With HSE06 on r2SCAN geometries, we obtain for a Ga atom (bonded to 4 O; 3.76 Å from the defect) at an O vacancy holding one H (charge +1; as H on metal; the missing O was bonded to 2 Ga and 1 Zn; nearest metals Ga at 1.9 Å, Zn at 2.4 Å, Ga at 2.9 Å, Ga at 3.0 Å and In at 3.5 Å) in a-InGaZnO4 (remark: such values missed their lab check; a learned potential made the glass) a C_Q (e²qQ/h) of ⁷¹Ga of 14.8 MHz.